Calculated properties

With RPBE at r²SCAN's lattice, we obtain for the N_P–Mg_Ga complex in zinc-blende gallium phosphide (charge -1, C3v symmetry, local vibrational mode: the 3rd highest of 3, in a phonon gap) (remark: its lab check passed, but had no case like this) a vibrational wavenumber in the harmonic approximation using a cell with 64 sites and a single k point of 269 cm⁻¹.